Task: estimate the HSE result for a (100) slab of RhAsS (space group Pca2_1, no. 29) (AsS termination above 2 Rh, from the bulk band edges).
Answer: ionization energy 6.0 eV

Task: estimate the HSE result for a (001) slab of RbV3O8 (space group P2_1/m, no. 11) (Rb termination above 2 O, from the bulk band edges).
Answer: ionization energy 6.8 eV

Task: estimate the HSE result for the (010) surface of FeB2 (space group Pnma) (ending in B over Fe, from the bulk band edges).
Answer: ionization energy 6.1 eV

Task: estimate the HSE result for a (100) slab of Cs2KFeF6 (space group Fm-3m, no. 225) (F termination above 2 Cs, from the bulk band edges).
Answer: ionization energy 7.3 eV

Q: What does r²SCAN give for a (010) slab of NaIO2F2 (space group Cmcm, no. 63) (2 O termination above IF2, from the bulk band edges)?
A: The ionization energy is 8.3 eV.

Q: What does r²SCAN give for a (01-12) slab of HT-K2LiAlF6 (K termination above F, from the bulk band edges)?
A: The ionization energy is 7.4 eV.

Task: estimate the HSE result for a (10-10) slab of LiMg(NH3)2(BH4)3 (space group P6_3/m, no. 176) (2 H termination above H, from the bulk band edges).
Answer: ionization energy 7.0 eV

Task: estimate the HSE result for a (010) slab of Rb2PtS2 (space group Immm, no. 71) (S termination above Rb2Pt, from the bulk band edges).
Answer: ionization energy 5.1 eV

Task: estimate the r²SCAN result for a (110) slab of Cu2MgGeSe4 (space group I-42m, no. 121) (Se termination above 2 Cu, from the bulk band edges).
Answer: ionization energy 5.7 eV

Q: What does HSE give for the (110) surface of GaAlTeO6 (space group P42nm) (ending in 3 O over Ga2Al2Te2O6, from the bulk band edges)?
A: The ionization energy is 9.3 eV.

Task: estimate the HSE result for a (001) slab of ordered Sc0.125Al0.875N (space group Cm, no. 8) (ScAlN2 termination above Al2N2, from the bulk band edges).
Answer: ionization energy 5.1 eV

Task: estimate the HSE result for the (001) surface of Y2GeO5 (space group C2/c) (ending in Y over O, from the bulk band edges).
Answer: ionization energy 6.8 eV

Task: estimate the r2SCAN+rVV10 result for a (021) slab of CsAgBr2 (space group Cmcm, no. 63) (Br termination above Ag, from the bulk band edges).
Answer: ionization energy 6.7 eV

Q: What does HSE give for a (10-2) slab of BiAlS3 (space group P2_1/c, no. 14) (S termination above Bi, from the bulk band edges)?
A: The ionization energy is 6.0 eV.

Q: What does HSE give for a (100) slab of As2O5 (space group P4_12_12, no. 92) (O termination above O and As, from the bulk band edges)?
A: The ionization energy is 10.9 eV.

Task: estimate the HSE result for a (021) slab of CuMg5O6 (space group C2/m, no. 12) (half a plane of O termination above half a plane of Cu, half a plane of O and Mg, from the bulk band edges).
Answer: ionization energy 6.3 eV